DFT results

We ran HSE12s on an orthorhombic Ir2Ni5Ga(110) slab (space group No. 69) (6.3 Å film) (remark: doubtful) and found that its WF is 4.5 eV.
When a neutral P-on-Ni antisite in La2Ir3NiP4 (space group P-4m2) (40-atom cell) is calculated with r²SCAN, the mean density of states in a window of roughly ±0.4 eV centred on E_F is 0.397 states/eV per atom.
When Pb substituting for Ir in Mo3Ir (space group Pm-3n) (1 in 8) is calculated with r²SCAN, the mean density of states in a window of roughly ±0.4 eV centred on E_F is 0.990 states/eV per atom.
When a neutral Ar interstitial defect in tetragonal LaPt2Zn4 (space group No. 136) (28-atom cell) is calculated with r²SCAN, the mean density of states in a window of roughly ±0.4 eV centred on E_F is 0.334 states/eV per atom.